Relaxed structures from a DFT study of these cases:
- an O vacancy with added F near the interface of amorphous La2O3 on amorphous SiO2
- an O vacancy near the interface of amorphous La2O3 on amorphous SiO2

They can include metastable forms and reference structures, such as a clean host or a free molecule. Learned potentials proposed many of the starting structures, and made any amorphous part.

A periodic cell (FLa36O123Si35, net moment 1 μB), relaxed in r2SCAN:
195
Lattice="11 0 0 0 11 0 0 0 26.0342" pbc="T T T"
Si 1.314 3.937 0.073
La 4.89 10.48 0.08
O 5.661 8.131 0.265
O 0.873 8.238 0.296
La 1.304 0.893 0.432
O 7.37 10.853 0.557
O 9.921 0.492 0.815
La 8.672 3.025 0.831
O 0.058 3.32 0.887
O 2.678 3.408 0.856
La 10.271 6.492 0.926
O 2.979 10.435 1.076
La 2.765 7.139 1.333
O 5.954 3.351 1.559
O 8.722 4.987 2.236
O 9.52 8.338 2.503
La 7.273 9.11 2.542
O 5.345 10.664 2.456
O 0.873 6.161 2.595
O 1.217 0.977 2.821
La 6.355 5.451 2.754
O 8.435 2.028 2.912
O 4.037 5.859 2.917
La 10.066 0.143 3.261
La 2.605 4.069 3.329
O 2.599 8.35 3.318
La 6.172 1.718 3.41
La 3.042 10.606 3.462
O 6.366 7.569 3.983
La 0.231 7.707 4.193
La 9.422 4.074 4.346
O 3.616 2.251 4.354
O 6.759 4.075 4.476
O 8.1 10.132 4.497
O 0.881 3.943 4.916
O 0.581 10.048 4.88
O 10.157 1.784 4.974
La 4.017 7.398 5.015
La 1.315 1.69 5.559
O 3.666 5.116 5.641
O 9.381 6.135 5.574
O 6.285 1.449 5.688
O 3.488 9.947 5.832
O 1.702 7.399 6.017
La 7.638 8.242 6.063
La 8.442 0.944 6.31
La 5.285 3.553 6.271
La 1.652 5.182 6.891
O 5.513 7.943 6.917
La 1.538 9.574 7.055
O 8.772 3.048 7.512
O 1.611 2.708 7.579
O 7.513 10.247 7.577
La 5.06 10.439 7.588
O 10.615 0.223 7.748
La 8.842 5.576 7.944
O 6.371 4.879 8.062
O 8.863 7.858 8.109
O 5.163 1.951 8.263
O 0.011 5.056 8.616
O 2.916 10.78 8.603
O 3.091 5.053 8.865
La 10.627 2.596 8.981
La 4.899 6.635 9.005
La 9.284 9.891 9.126
La 3.162 2.346 9.346
La 7.069 2.88 9.266
O 5.12 9.082 9.75
O 8.885 1.282 10.033
O 8.593 4.467 10.189
La 1.441 5.662 10.442
F 0.287 8.945 10.567
O 1.213 3.337 10.677
La 2.948 9.72 10.745
O 6.22 6.516 11.124
O 3.277 7.109 11.134
O 2.746 0.985 11.198
O 4.157 3.671 11.497
O 8.597 9.748 11.463
O 6.539 2.288 11.559
La 6.43 8.773 11.626
La 8.553 1.103 12.24
La 8.09 5.299 12.151
Si 5.394 3.081 12.377
O 4.934 10.436 12.393
O 10.682 6.262 12.589
La 2.04 2.468 12.65
La 4.323 6.02 12.791
La 10.285 8.754 12.794
O 10.994 1.357 13.014
O 6.03 4.354 13.148
O 1.933 4.991 13.113
O 1.599 9.583 13.056
O 8.843 3.285 13.282
O 4.663 2.001 13.399
O 8.243 7.602 13.411
Si 4.805 0.389 13.664
Si 0.582 5.596 13.767
O 5.725 7.687 13.869
O 9.531 10.614 14.13
O 3.409 0.108 14.447
Si 10.64 0.73 14.476
Si 2.117 10.12 14.471
O 6.172 0.25 14.576
O 10.757 4.482 14.634
Si 7.153 7.718 14.615
Si 9.491 3.443 14.739
O 0.987 6.799 14.848
O 0.956 0.049 15.184
O 10.036 2.015 15.325
O 3.549 6.28 15.391
O 2.569 8.834 15.37
O 7.365 9.077 15.489
O 8.329 4.04 15.728
O 7.432 6.513 15.672
Si 2.259 7.3 15.711
Si 6.735 10.493 15.903
O 5.669 4.692 16.181
Si 7.266 5.081 16.369
Si 4.26 5.357 16.588
O 7.834 0.398 16.682
O 5.471 10.282 16.896
O 3.131 4.253 16.952
O 2.095 7.247 17.326
O 0.96 2.88 17.731
O 4.499 6.37 17.83
Si 8.278 1.147 18.039
O 7.605 5.153 17.966
O 9.887 1.323 18.146
O 7.562 2.591 18.193
Si 2.373 3.519 18.181
Si 3.346 7.395 18.367
O 3.908 8.887 18.446
Si 5.174 9.874 18.422
O 3.38 2.357 18.662
Si 10.751 2.546 18.767
O 9.759 3.826 18.928
Si 8.138 3.94 18.898
O 6.499 9.15 19.059
O 4.801 0.2 19.275
O 7.821 0.349 19.355
O 1.954 4.553 19.366
Si 3.747 1.285 19.813
O 2.887 6.943 19.822
Si 7.571 9.915 20.014
O 0.38 2.182 20.223
O 9.019 9.213 20.237
O 2.414 0.515 20.31
O 7.61 4.08 20.42
Si 2.512 5.54 20.517
O 4.4 2.151 21.024
Si 1.082 1.008 21.105
O 3.848 4.813 21.056
O 0.314 8.222 21.178
O 0.006 10.818 21.185
Si 10.23 9.415 21.321
O 6.801 10.138 21.41
O 1.492 5.952 21.717
Si 4.385 3.533 21.862
Si 7.436 3.85 22.004
Si 1.325 7.505 22.227
O 2.845 8.129 22.224
O 5.857 3.876 22.389
O 1.603 1.562 22.535
O 8.004 2.406 22.502
O 8.118 5.048 22.828
O 9.518 9.392 22.759
Si 6.277 10.124 22.905
O 4.721 9.73 23.106
O 3.465 3.361 23.184
Si 3.84 8.404 23.451
O 6.354 0.594 23.574
O 0.793 7.786 23.724
Si 2.425 2.22 23.772
O 4.879 7.227 23.811
O 7.141 9.068 23.772
Si 7.537 1.688 23.893
Si 8.722 8.727 23.97
O 8.948 7.151 24.082
Si 8.265 5.69 24.307
O 8.783 0.876 24.551
O 1.337 3.023 24.686
O 0.925 10.373 24.694
O 3.344 1.366 24.793
O 2.994 8.69 24.817
Si 1.285 8.856 24.912
O 6.963 2.729 24.956
O 6.81 5.959 25.013
O 9.159 4.9 25.343
Si 5.48 6.863 25.304
O 9.175 9.353 25.385
La 4.807 3.545 25.683
O 1.317 5.513 25.926
Si 8.808 10.873 25.873
O 4.483 5.819 26.02

A periodic cell (FLa36O123Si35, charge -1), relaxed in r2SCAN:
195
Lattice="11 0 0 0 11 0 0 0 26.0342" pbc="T T T"
Si 1.371 3.895 0.058
La 4.888 10.439 0.081
O 5.72 8.087 0.256
O 0.934 8.198 0.344
La 1.331 0.868 0.469
O 7.397 10.837 0.554
O 9.962 0.437 0.797
La 8.724 2.99 0.801
O 2.735 3.333 0.813
O 0.123 3.289 0.89
La 10.327 6.432 0.954
O 3 10.44 1.084
La 2.815 7.036 1.399
O 6.108 3.256 1.501
O 8.789 4.95 2.219
O 5.373 10.542 2.425
La 7.245 8.977 2.455
O 0.916 6.12 2.617
O 9.509 8.256 2.565
O 8.576 2.008 2.848
La 6.443 5.321 2.755
O 1.276 0.926 2.885
O 4.089 5.698 2.903
La 10.06 0.023 3.277
La 2.667 3.808 3.326
La 6.318 1.543 3.392
O 2.786 8.292 3.376
La 3.099 10.604 3.505
O 6.416 7.467 3.981
O 4.03 2.18 4.066
La 9.539 3.875 4.341
La 0.149 7.54 4.281
O 7.928 10.204 4.378
O 6.9 4.025 4.495
O 0.957 3.623 4.886
O 0.39 9.844 4.861
O 10.091 1.589 5.024
La 4.024 7.136 4.961
O 3.574 4.889 5.568
O 9.98 5.785 5.634
O 6.341 1.419 5.706
La 1.225 1.437 5.818
La 7.516 8.481 6.026
O 2.989 10.668 5.976
O 1.822 7.318 6.075
La 5.316 3.457 6.17
La 8.447 0.973 6.46
La 1.477 5.068 6.76
O 5.297 8.147 6.799
La 1.148 9.348 7.103
O 8.78 3.143 7.445
O 9.466 8.201 7.37
O 7.375 10.202 7.625
La 4.803 10.449 7.632
O 10.64 0.285 7.71
O 1.559 2.744 7.705
La 8.928 5.776 7.908
O 6.277 4.952 8.023
O 5.022 1.965 8.233
O 10.97 5.192 8.597
O 2.744 9.832 8.634
O 2.938 5.282 8.85
La 4.867 6.732 9.01
La 10.555 2.711 9.082
La 9.193 9.823 9.114
La 7.04 2.975 9.17
La 3.209 2.854 9.381
O 5.15 9.083 9.764
O 8.794 1.329 9.914
O 8.66 4.395 10.081
F 0.355 9.04 10.416
La 1.228 5.853 10.505
O 1.157 3.541 10.715
La 2.95 9.767 10.864
O 2.721 1.155 10.956
O 5.977 6.473 11.128
O 3.088 7.239 11.116
O 6.523 2.492 11.496
O 4.122 3.806 11.547
O 8.556 9.973 11.467
La 6.501 8.76 11.56
La 8.082 5.417 11.973
La 8.508 1.211 12.168
O 5.027 10.543 12.345
Si 5.394 3.215 12.394
La 2.039 2.51 12.595
La 10.188 8.756 12.642
O 10.701 6.279 12.666
La 4.258 6.108 12.774
O 10.985 1.43 12.944
O 1.536 9.617 13.033
O 8.871 3.435 13.211
O 5.997 4.465 13.204
O 1.933 5 13.199
O 4.674 2.071 13.359
O 8.204 7.624 13.401
Si 4.819 0.458 13.626
Si 0.589 5.62 13.85
O 5.687 7.749 13.854
O 9.507 10.665 14.046
O 3.372 0.156 14.321
Si 10.602 0.782 14.393
Si 2.068 10.178 14.431
O 6.122 0.33 14.621
Si 7.112 7.752 14.598
Si 9.462 3.514 14.695
O 10.752 4.523 14.725
O 0.997 6.825 14.925
O 0.932 0.141 15.129
O 9.963 2.052 15.244
O 3.567 6.377 15.434
O 2.538 8.919 15.364
O 7.343 9.12 15.459
O 8.285 4.071 15.694
O 7.38 6.568 15.688
Si 2.264 7.383 15.743
Si 6.704 10.517 15.899
O 5.648 4.722 16.214
Si 7.247 5.118 16.353
Si 4.254 5.418 16.606
O 7.806 0.394 16.709
O 5.442 10.264 16.892
O 3.108 4.323 16.961
O 2.113 7.352 17.361
O 0.984 2.886 17.734
O 4.497 6.403 17.874
Si 8.291 1.158 18.035
O 7.619 5.17 17.952
O 9.902 1.34 18.106
O 7.573 2.601 18.185
Si 2.388 3.544 18.179
Si 3.353 7.432 18.414
Si 5.202 9.894 18.435
O 3.424 2.391 18.63
O 3.94 8.911 18.552
Si 10.763 2.552 18.75
O 9.775 3.834 18.911
Si 8.152 3.954 18.876
O 6.551 9.186 19.038
O 4.854 0.242 19.265
O 7.883 0.376 19.383
O 1.967 4.537 19.4
Si 3.782 1.319 19.784
O 2.862 6.945 19.849
Si 7.615 9.934 20.014
O 0.374 2.17 20.212
O 9.054 9.215 20.245
O 2.443 0.544 20.26
O 7.631 4.079 20.403
Si 2.519 5.536 20.544
O 4.419 2.175 21.006
Si 1.115 1.009 21.079
O 3.868 4.833 21.083
O 0.326 8.197 21.219
O 0.066 10.795 21.169
Si 10.264 9.41 21.333
O 6.824 10.13 21.402
O 1.5 5.928 21.751
Si 4.413 3.542 21.868
Si 7.471 3.817 21.984
O 2.859 8.099 22.25
Si 1.339 7.48 22.268
O 5.894 3.87 22.377
O 1.646 1.55 22.509
O 8.025 2.355 22.45
O 8.182 4.99 22.816
O 9.549 9.421 22.769
Si 6.299 10.101 22.898
O 4.747 9.696 23.094
O 3.504 3.34 23.192
Si 3.869 8.373 23.465
O 6.375 0.57 23.567
Si 2.461 2.19 23.765
O 4.908 7.194 23.813
O 0.823 7.759 23.769
O 7.167 9.041 23.752
Si 7.576 1.653 23.86
O 8.984 7.132 23.995
Si 8.749 8.707 23.954
Si 8.325 5.669 24.28
O 8.809 0.826 24.528
O 1.361 2.989 24.666
O 0.958 10.335 24.729
O 3.375 1.321 24.772
O 3.04 8.667 24.838
O 7.028 2.726 24.897
O 6.87 5.941 24.98
Si 1.331 8.824 24.961
O 9.231 4.905 25.323
Si 5.53 6.819 25.297
O 9.178 9.303 25.389
La 4.88 3.485 25.693
O 1.384 5.472 25.929
Si 8.834 10.838 25.866
O 4.55 5.763 26.016

A periodic cell (FLa36O123Si35, charge -1), relaxed in r2SCAN:
195
Lattice="11 0 0 0 11 0 0 0 26.0342" pbc="T T T"
La 4.877 10.462 0.038
Si 1.342 3.895 0.084
O 5.695 8.101 0.238
O 0.904 8.208 0.316
La 1.303 0.851 0.465
O 7.375 10.84 0.523
O 9.934 0.441 0.805
La 8.698 2.993 0.828
O 2.717 3.346 0.829
O 0.101 3.266 0.911
La 10.3 6.466 0.985
O 2.986 10.404 1.046
La 2.777 7.073 1.389
O 6.061 3.29 1.546
O 8.773 4.978 2.233
La 7.231 9.022 2.429
O 5.36 10.593 2.39
O 0.882 6.14 2.626
O 9.504 8.333 2.612
La 6.44 5.351 2.798
O 1.242 0.856 2.872
O 8.55 2.022 2.877
O 4.089 5.778 2.894
La 10.03 0.016 3.291
La 2.729 3.885 3.317
O 2.655 8.31 3.387
La 3.135 10.611 3.445
La 6.301 1.561 3.465
O 6.37 7.516 3.96
O 3.912 2.132 4.092
La 9.611 3.929 4.311
La 0.219 7.604 4.334
O 7.852 10.313 4.311
O 6.895 4.032 4.525
O 1.013 3.675 4.844
O 10.157 1.661 5.01
La 3.979 7.221 4.984
O 0.291 9.873 5.006
O 3.615 4.961 5.57
La 1.309 1.502 5.665
O 10.035 5.777 5.676
O 6.257 1.421 5.785
O 3.121 10.513 5.888
La 7.411 8.503 6
O 1.82 7.404 6.165
La 5.355 3.561 6.26
La 8.471 1.002 6.421
La 1.502 5.085 6.807
O 5.271 8.149 6.809
La 1.354 9.559 7.188
O 8.742 3.11 7.47
La 4.913 10.623 7.532
O 1.519 2.675 7.624
O 8.941 7.973 7.596
O 7.376 10.293 7.581
O 10.52 0.18 7.742
La 8.903 5.676 7.93
O 6.372 5.003 8.018
O 5.058 2.057 8.254
O 10.996 5.067 8.629
O 2.878 10.732 8.695
O 2.983 5.183 8.806
La 4.834 6.672 9.023
La 10.548 2.654 9.076
La 9.156 9.781 9.108
La 7.033 2.946 9.248
La 3.096 2.451 9.399
O 5.127 9.05 9.734
O 8.765 1.315 9.938
O 8.657 4.379 10.118
La 1.372 5.751 10.458
F 8.738 7.436 10.62
O 1.179 3.376 10.716
La 3.021 9.797 10.811
O 6.079 6.46 11.091
O 3.242 7.133 11.052
O 2.803 1.069 11.245
O 6.519 2.389 11.528
O 4.132 3.736 11.511
O 8.553 9.943 11.467
La 6.512 8.735 11.563
La 8.128 5.412 12.015
La 8.525 1.171 12.19
Si 5.388 3.158 12.382
O 5.092 10.504 12.36
La 2.028 2.52 12.695
O 10.671 6.25 12.653
La 10.21 8.726 12.652
La 4.309 6.061 12.76
O 10.974 1.41 12.966
O 1.551 9.559 13.016
O 1.946 5.029 13.145
O 8.859 3.402 13.236
O 6.017 4.424 13.16
O 4.681 2.051 13.398
O 8.215 7.64 13.431
Si 4.84 0.433 13.628
Si 0.589 5.603 13.817
O 5.701 7.731 13.844
O 9.541 10.606 14.069
O 3.41 0.087 14.328
Si 10.619 0.742 14.409
Si 2.092 10.131 14.409
O 6.149 0.321 14.625
Si 7.116 7.75 14.616
Si 9.484 3.476 14.703
O 10.804 4.454 14.679
O 0.989 6.788 14.913
O 0.97 0.113 15.114
O 9.971 2.011 15.265
O 3.567 6.324 15.417
O 2.544 8.87 15.351
O 7.315 9.1 15.506
O 8.335 4.071 15.717
O 7.384 6.547 15.685
Si 2.265 7.336 15.725
Si 6.707 10.521 15.917
O 5.668 4.693 16.203
Si 7.264 5.101 16.357
Si 4.267 5.381 16.594
O 7.825 0.391 16.712
O 5.442 10.312 16.915
O 3.13 4.279 16.958
O 2.117 7.303 17.345
O 0.982 2.874 17.74
O 4.507 6.377 17.855
Si 8.291 1.156 18.044
O 7.617 5.165 17.96
O 9.901 1.334 18.133
O 7.575 2.6 18.194
Si 2.393 3.522 18.181
Si 3.361 7.407 18.39
Si 5.191 9.889 18.441
O 3.937 8.891 18.51
O 3.413 2.364 18.651
Si 10.762 2.551 18.764
O 9.776 3.835 18.921
Si 8.152 3.952 18.887
O 6.537 9.174 19.042
O 4.828 0.21 19.308
O 7.86 0.373 19.384
O 1.973 4.534 19.386
Si 3.763 1.298 19.813
O 2.882 6.936 19.834
Si 7.602 9.928 20.012
O 0.373 2.179 20.228
O 9.046 9.217 20.237
O 2.422 0.53 20.291
O 7.632 4.084 20.415
Si 2.52 5.532 20.532
O 4.399 2.162 21.032
Si 1.096 1.013 21.102
O 3.859 4.823 21.086
O 0.324 8.211 21.193
O 0.034 10.81 21.194
Si 10.25 9.411 21.33
O 6.82 10.123 21.404
O 1.491 5.934 21.727
Si 4.399 3.537 21.882
Si 7.459 3.822 21.995
Si 1.332 7.487 22.242
O 2.852 8.106 22.226
O 5.882 3.868 22.383
O 1.628 1.561 22.529
O 8.012 2.362 22.465
O 8.164 4.991 22.838
O 9.532 9.389 22.764
Si 6.29 10.103 22.896
O 4.734 9.704 23.089
O 3.489 3.351 23.207
Si 3.856 8.377 23.446
O 6.363 0.572 23.566
O 0.809 7.761 23.741
Si 2.445 2.203 23.783
O 4.899 7.2 23.793
O 7.152 9.046 23.759
Si 7.562 1.655 23.87
O 8.953 7.126 24.034
Si 8.731 8.701 23.961
Si 8.296 5.662 24.307
O 8.805 0.83 24.52
O 1.343 2.995 24.687
O 0.939 10.341 24.706
O 3.361 1.329 24.785
O 3.018 8.665 24.814
O 7.007 2.713 24.922
Si 1.31 8.828 24.933
O 6.828 5.923 24.992
Si 5.497 6.827 25.289
O 9.198 4.904 25.358
O 9.171 9.308 25.389
La 4.865 3.51 25.716
Si 8.82 10.844 25.857
O 1.339 5.473 25.96
O 4.492 5.787 25.995

A periodic cell (FLa36O123Si35, charge +1), relaxed in HSE06:
195
Lattice="11 0 0 0 11 0 0 0 26.0342" pbc="T T T"
La 4.935 10.472 0.026
Si 1.366 3.879 0.068
O 5.677 8.133 0.259
O 0.951 8.195 0.281
La 1.35 0.844 0.443
O 7.424 10.807 0.565
O 9.975 0.437 0.836
La 8.747 3.003 0.799
O 2.74 3.351 0.833
O 0.128 3.243 0.894
La 10.345 6.467 0.891
O 3.049 10.42 1.06
La 2.818 7.137 1.356
O 6.039 3.381 1.564
O 8.843 4.95 2.222
O 5.407 10.686 2.422
O 9.484 8.243 2.545
La 7.273 9.082 2.511
O 0.962 6.191 2.565
La 6.502 5.438 2.752
O 1.29 0.83 2.902
O 8.547 2.043 2.908
O 4.147 5.837 2.917
La 10.095 0.067 3.288
La 2.751 4.016 3.256
La 6.27 1.712 3.365
O 2.763 8.348 3.382
La 3.199 10.601 3.405
O 6.387 7.57 4.032
O 3.831 2.255 4.193
La 9.618 3.926 4.244
La 0.147 7.555 4.222
O 7.976 10.214 4.442
O 6.859 4.162 4.504
O 1.01 3.817 4.774
O 0.244 9.781 4.916
O 10.257 1.684 5.028
La 4.007 7.206 4.959
La 1.488 1.648 5.513
O 3.586 5.011 5.604
O 6.38 1.567 5.65
O 9.939 5.817 5.653
O 3.031 10.675 5.959
O 1.764 7.392 6.111
La 7.409 8.477 6.078
La 5.329 3.562 6.191
La 8.46 0.973 6.303
La 1.465 5.148 6.755
O 5.259 8.173 6.88
La 1.294 9.526 7.002
O 1.592 2.712 7.59
O 8.761 3.032 7.562
O 7.358 10.336 7.58
La 4.83 10.505 7.678
La 8.834 5.573 7.835
O 10.51 0.139 7.865
O 8.761 7.888 7.896
O 6.272 4.929 8.045
O 5.053 1.974 8.259
O 10.953 5.137 8.602
O 2.791 9.918 8.686
O 2.942 5.29 8.849
La 10.622 2.568 8.978
La 4.856 6.744 9.05
La 9.098 9.872 9.114
La 7.048 2.912 9.236
La 3.197 2.834 9.326
O 5.209 9.123 9.826
O 8.857 1.331 10.051
O 8.488 4.559 10.128
La 1.246 5.81 10.449
F 0.081 8.489 10.5
O 1.157 3.491 10.641
O 2.718 1.141 10.916
La 3.004 9.79 10.882
O 6.119 6.568 11.122
O 3.188 7.203 11.079
O 6.531 2.392 11.549
O 4.152 3.772 11.485
O 8.562 9.77 11.46
La 6.418 8.808 11.71
La 8.018 5.311 12.121
La 8.542 1.163 12.235
Si 5.374 3.152 12.373
O 4.93 10.513 12.428
La 2.014 2.505 12.532
O 10.632 6.264 12.613
La 4.255 6.071 12.759
La 10.211 8.741 12.787
O 0.014 1.427 13.012
O 1.512 9.657 13.016
O 1.896 5.018 13.078
O 5.978 4.425 13.155
O 8.831 3.343 13.256
O 4.61 2.062 13.356
O 8.189 7.593 13.407
Si 4.759 0.465 13.694
Si 0.558 5.605 13.775
O 5.685 7.673 13.874
O 9.513 10.67 14.04
O 3.317 0.177 14.384
Si 10.615 0.771 14.45
Si 2.048 10.156 14.445
O 6.082 0.341 14.646
O 10.756 4.485 14.642
Si 7.109 7.729 14.627
Si 9.466 3.482 14.724
O 0.974 6.811 14.841
O 0.888 0.047 15.187
O 9.973 2.036 15.291
O 2.547 8.851 15.281
O 3.526 6.295 15.378
O 7.32 9.142 15.404
O 8.308 4.103 15.693
O 7.407 6.578 15.727
Si 2.248 7.327 15.694
Si 6.697 10.528 15.919
O 5.665 4.732 16.185
Si 7.256 5.121 16.387
Si 4.247 5.383 16.581
O 7.82 0.411 16.679
O 5.468 10.258 16.927
O 3.133 4.272 16.953
O 2.096 7.322 17.303
O 0.981 2.871 17.735
O 4.483 6.408 17.807
Si 8.294 1.151 18.033
O 7.618 5.152 17.976
O 9.901 1.331 18.124
O 7.583 2.594 18.201
Si 2.397 3.505 18.175
Si 3.335 7.419 18.366
O 3.914 8.898 18.498
Si 5.189 9.868 18.462
O 3.416 2.339 18.616
Si 10.768 2.542 18.764
O 9.782 3.825 18.918
Si 8.163 3.94 18.904
O 6.518 9.141 19.078
O 4.833 0.204 19.298
O 7.853 0.333 19.337
O 1.994 4.508 19.388
Si 3.768 1.295 19.796
O 2.861 6.922 19.797
Si 7.614 9.905 20.006
O 0.379 2.167 20.222
O 9.063 9.207 20.217
O 2.433 0.532 20.286
O 7.656 4.073 20.431
Si 2.527 5.526 20.52
O 4.403 2.179 20.998
Si 1.107 1.006 21.097
O 3.867 4.836 21.089
O 0.36 8.219 21.165
O 0.045 10.807 21.188
Si 10.271 9.403 21.303
O 6.868 10.14 21.409
O 1.508 5.942 21.716
Si 4.408 3.54 21.862
Si 7.465 3.84 22.01
Si 1.367 7.498 22.211
O 2.893 8.103 22.207
O 5.887 3.864 22.379
O 1.646 1.546 22.526
O 8.03 2.401 22.523
O 9.557 9.363 22.739
O 8.136 5.035 22.846
Si 6.335 10.099 22.895
O 4.779 9.708 23.084
O 3.512 3.335 23.198
Si 3.89 8.386 23.425
O 6.415 0.554 23.594
O 0.846 7.791 23.709
Si 2.473 2.187 23.768
O 4.926 7.214 23.802
O 7.189 9.036 23.758
Si 7.573 1.672 23.907
Si 8.769 8.707 23.954
O 8.996 7.133 24.094
Si 8.294 5.684 24.316
O 8.827 0.892 24.591
O 1.376 2.972 24.688
O 0.977 10.355 24.73
O 3.388 1.333 24.79
O 3.05 8.69 24.79
Si 1.349 8.838 24.903
O 6.984 2.698 24.974
O 6.848 5.965 25.035
Si 5.508 6.862 25.299
O 9.185 4.893 25.355
O 9.225 9.343 25.362
La 4.864 3.557 25.688
O 1.357 5.454 25.947
Si 8.859 10.849 25.879
O 4.505 5.82 26.006

A periodic cell (FLa36O123Si35, charge +1), relaxed in HSE06:
195
Lattice="11 0 0 0 11 0 0 0 26.0342" pbc="T T T"
O 4.584 5.722 0.001
La 4.937 10.392 0.041
Si 1.339 3.848 0.088
O 1.004 8.125 0.348
O 5.724 8.063 0.265
La 1.303 0.833 0.398
O 7.395 10.765 0.563
O 9.951 0.384 0.817
La 8.706 2.944 0.757
O 0.092 3.214 0.897
O 2.708 3.339 0.866
La 10.321 6.424 0.893
O 3.049 10.499 1.072
La 2.804 6.863 1.394
O 6.043 3.179 1.587
O 8.786 4.928 2.173
La 7.255 8.923 2.422
O 5.4 10.488 2.432
O 0.861 6.069 2.596
O 9.552 8.329 2.627
O 1.264 0.825 2.819
O 8.617 1.982 2.833
La 6.491 5.205 2.8
O 4.121 5.609 2.949
La 10.073 0.003 3.279
La 3.1 10.566 3.335
La 2.822 3.631 3.358
O 2.776 8.214 3.372
La 6.391 1.417 3.486
O 6.44 7.419 4.004
O 3.993 1.871 4.104
La 9.772 3.828 4.131
La 0.265 7.572 4.197
O 7.877 10.272 4.306
O 6.931 3.883 4.535
O 1.076 3.514 4.832
La 4.056 7.054 4.922
O 0.515 9.853 4.945
O 10.118 1.596 5.048
O 3.648 4.796 5.603
O 10.131 5.664 5.585
O 6.259 1.252 5.905
La 1.218 1.352 5.903
La 7.41 8.588 5.983
O 1.873 7.287 6.059
La 5.425 3.474 6.24
La 8.522 1.031 6.538
La 1.451 5.041 6.673
O 5.284 8.214 6.801
O 2.852 10.713 6.879
La 1.184 9.226 7.196
O 8.71 3.146 7.526
O 9.069 7.988 7.486
O 10.552 0.068 7.63
O 1.431 2.78 7.734
La 8.887 5.663 7.684
O 7.453 10.272 7.745
La 5.066 10.742 7.651
O 6.283 5.03 7.998
O 5.044 2.097 8.327
O 10.954 5.286 8.525
O 2.931 5.452 8.802
La 4.825 6.807 8.933
La 9.332 9.711 9.114
La 10.554 2.934 9.226
La 3.141 2.991 9.339
La 7.049 3.049 9.263
O 0.898 8.896 9.626
O 4.794 9.345 9.666
O 8.877 1.458 9.979
O 8.643 4.54 10.05
La 1.194 6.186 10.34
O 1.176 3.791 10.709
F 9.338 7.512 10.666
O 2.536 1.223 10.779
La 2.711 9.843 10.845
O 6.12 6.75 10.955
O 3.162 7.329 11.132
O 4.159 3.843 11.444
O 8.436 9.963 11.401
O 6.502 2.414 11.517
La 6.291 8.969 11.546
La 8.134 5.559 11.957
La 8.527 1.27 12.166
Si 5.392 3.246 12.336
O 4.837 10.607 12.391
La 2.003 2.655 12.523
O 10.779 6.392 12.649
La 4.243 6.149 12.744
La 10.063 8.796 12.72
O 0.027 1.523 12.961
O 6.034 4.551 13.025
O 1.437 9.7 12.984
O 8.861 3.539 13.133
O 2.002 5.072 13.245
O 4.599 2.176 13.33
O 8.171 7.666 13.419
Si 4.686 0.564 13.656
Si 0.634 5.695 13.838
O 5.659 7.806 13.753
O 9.473 10.763 13.946
O 3.205 0.318 14.293
Si 10.568 0.863 14.379
Si 1.979 10.243 14.403
Si 9.437 3.613 14.63
O 10.759 4.574 14.638
Si 7.041 7.823 14.582
O 5.964 0.414 14.66
O 0.993 6.882 14.937
O 0.808 0.117 15.148
O 9.879 2.13 15.18
O 2.535 8.972 15.256
O 3.568 6.436 15.415
O 7.258 9.231 15.359
O 8.27 4.22 15.602
O 7.28 6.676 15.705
Si 2.275 7.453 15.723
Si 6.612 10.592 15.906
O 5.63 4.779 16.182
Si 7.219 5.2 16.345
Si 4.232 5.462 16.597
O 7.746 0.455 16.674
O 3.097 4.361 16.944
O 5.404 10.271 16.927
O 2.131 7.47 17.331
O 0.983 2.901 17.713
O 7.617 5.199 17.931
O 4.473 6.444 17.86
Si 8.275 1.196 18.005
O 9.884 1.38 18.044
O 7.563 2.639 18.162
Si 2.392 3.549 18.156
Si 3.341 7.474 18.419
Si 5.202 9.917 18.482
O 3.432 2.392 18.58
O 3.949 8.932 18.621
Si 10.753 2.571 18.721
O 9.773 3.859 18.878
Si 8.153 3.981 18.862
O 6.562 9.212 19.052
O 4.86 0.272 19.296
O 7.897 0.394 19.344
O 1.983 4.513 19.399
Si 3.775 1.355 19.769
O 2.804 6.946 19.816
Si 7.645 9.962 20.003
O 2.436 0.59 20.249
O 0.34 2.171 20.186
O 9.083 9.248 20.236
O 7.652 4.08 20.398
Si 2.5 5.539 20.529
O 4.386 2.234 20.985
Si 1.107 1.04 21.067
O 3.857 4.884 21.1
O 0.356 8.219 21.221
O 0.079 10.815 21.193
Si 10.289 9.424 21.327
O 6.871 10.171 21.4
O 1.473 5.92 21.73
Si 4.404 3.585 21.862
Si 7.466 3.818 21.975
O 2.884 8.053 22.247
Si 1.352 7.467 22.255
O 5.893 3.891 22.356
O 1.639 1.591 22.499
O 7.99 2.354 22.481
O 8.184 4.978 22.82
O 9.575 9.398 22.765
Si 6.33 10.066 22.88
O 4.783 9.645 23.077
O 3.513 3.366 23.202
Si 3.897 8.332 23.451
O 6.388 0.51 23.608
O 7.193 8.989 23.716
Si 2.469 2.212 23.75
O 4.918 7.151 23.831
O 0.861 7.723 23.769
Si 7.551 1.636 23.877
Si 8.774 8.675 23.934
O 9.029 7.103 24.026
Si 8.34 5.649 24.278
O 8.796 0.849 24.58
O 1.367 2.97 24.693
O 3.375 1.342 24.764
O 3.079 8.657 24.828
O 0.969 10.272 24.763
O 6.975 2.681 24.933
O 6.903 5.942 25.004
Si 1.376 8.767 24.962
O 9.23 4.869 25.326
Si 5.548 6.79 25.306
O 9.181 9.282 25.374
La 4.853 3.432 25.731
Si 8.829 10.802 25.87
O 1.331 5.424 25.958
